Q: What does SevenNet-l3i5 (machine-learned potential) give for Mg4PdZn (space group C2/m) (+1% uniaxial strain along [010], other dimensions held) (remark: doubtful: it relaxed to a cell whose proportions differ from the given one's by over 8%)?
A: The E(ε) − E(0) is 0.425 meV/atom and the uniaxial normal stress (compression negative) is 0.717 GPa.